Mo(acac)3* → Mo(CH3C(O)CC(CH3)O)(acac)2* + H* on B-modified Mo(110) (B coverage 24.0 nm⁻²), 1.75 nm² cell, acac: acetylacetonate
functional: harmonic transition-state theory on RPBE//rev-vdW-DF2
remark: the search may have missed a lower arrangement of the layer; may be too fast, as any rise to the separated fragments isn't counted; the reactant is unbound in this method, so this means little
log10 of the forward rate constant in s⁻¹ (200 °C): 4.7
log10 of the forward rate constant in s⁻¹ (300 °C): 6.2
log10 of the forward rate constant in s⁻¹ (400 °C): 7.2

surface reaction Rh(acac)(CO)2* -> Rh(CO)2* + acac* on the (211) surface of Rh precovered with 7.3 CO per nm², 1.78 nm² cell, acac: acetylacetonate
functional: harmonic transition-state theory on r2SCAN+rVV10//rev-vdW-DF2
remark: the same calculation in rev-vdW-DF2 missed its lab check on clean surfaces' barriers; the slab's lower magnetic state isn't used; may be too fast, as any rise to the separated fragments isn't counted
log10 of the forward rate constant in s⁻¹ (200 °C): 4.7
log10 of the forward rate constant in s⁻¹ (300 °C): 6.2
log10 of the forward rate constant in s⁻¹ (400 °C): 7.2
log10 of the reaction probability per collision from the gas (300 °C, if the layer doesn't block it): 0.0

loss of one H atom from adsorbed CH3CH(CH2)N to the Co/Si-terminated CoSi2(110) surface, leaving CH3CH(CH)N* and H*
functional: harmonic transition-state theory on optB88-vdW//rev-vdW-DF2
remark: the same calculation in rev-vdW-DF2 missed its lab check on barriers
log10 of the forward rate constant in s⁻¹ (200 °C): 9.2
log10 of the forward rate constant in s⁻¹ (300 °C): 9.9
log10 of the forward rate constant in s⁻¹ (400 °C): 10.4
log10 of the backward rate constant in s⁻¹ (300 °C, per site at unit coverages): 9.3

Al(C2H5)(acac)* → Al(C2H5)* + acac* step on the Al-terminated (100) facet of NiAl, acac: acetylacetonate
functional: harmonic transition-state theory on optB88-vdW//rev-vdW-DF2
remark: the same calculation in rev-vdW-DF2 missed its lab check on barriers; the saddle has no imaginary mode on a rigid slab
log10 of the forward rate constant in s⁻¹ (200 °C): 2.6
log10 of the forward rate constant in s⁻¹ (300 °C): 4.6
log10 of the forward rate constant in s⁻¹ (400 °C): 6.0
log10 of the backward rate constant in s⁻¹ (300 °C, per site at unit coverages): 5.0

reaction Ru(C2H5)Cp(CO)2* → Ru(cyclo[CCHCHCHCH])(C2H5)(CO)2* + H* on Ru(10-15) precovered with 11.8 H per nm², cell cross-section 1.69 nm^2
functional: harmonic transition-state theory on optB88-vdW//rev-vdW-DF2
remark: the same calculation in rev-vdW-DF2 missed its lab check on clean surfaces' barriers; only an estimate, as no saddle converged; may be too fast, as any rise to the separated fragments isn't counted
log10 of the forward rate constant in s⁻¹ (200 °C): 6.5
log10 of the forward rate constant in s⁻¹ (300 °C): 7.5
log10 of the forward rate constant in s⁻¹ (400 °C): 8.2
log10 of the reaction probability per collision from the gas (300 °C, if the layer doesn't block it): 0.0

step in which adsorbed CHC(O)CHC(CH)O and adsorbed O react to give adsorbed CHC(O)CC(CH)O and adsorbed OH on Ir(100)
functional: harmonic transition-state theory on optB88-vdW//rev-vdW-DF2
remark: the same calculation in rev-vdW-DF2 missed its lab check on barriers
log10 of the forward rate constant in s⁻¹ (200 °C, per site at unit coverages): -3.1
log10 of the forward rate constant in s⁻¹ (300 °C, per site at unit coverages): -0.2
log10 of the forward rate constant in s⁻¹ (400 °C, per site at unit coverages): 1.7
log10 of the backward rate constant in s⁻¹ (300 °C, per site at unit coverages): -5.5